Simulation summary

CsAuICl$_2$ (Fmmm) was studied in DFT-PBE, where its E$_{form}$ equals -1.02 eV/atom.
Within DFT-PBEsol, In$_2$GaAl$_3$N$_6$ (P31m) (remark: doubtful: it includes the strain energy of another functional's geometry) is found to have an E$_{form}$ of -0.74 eV/atom.